First-principles data

Compound, Case, Theory, Remark, Arrhenius desorption activation energy of the intact molecule at 400 °C [eV], log10 of the prefactor of molecular desorption in s⁻¹ at 400 °C, log10 of the rate coefficient for molecular desorption in s⁻¹ at 250 °C, log10 of the rate coefficient for molecular desorption in s⁻¹ at 400 °C, log10 of the rate coefficient for molecular desorption in s⁻¹ at 550 °C
clean W(110) surface, "MoCl5 adsorbed on a full inhibitor layer of butanethiol (bound by BuSH → C4H9* + S* + ½ H2; 2.7 per nm²), 1.48 nm² cell", transition-state theory on r2SCAN+rVV10, "not checked against measurements; the inhibitors move aside, over an unknown barrier; with estimated vibrations", 4.46, 18.7, -24.3, -14.7, -8.7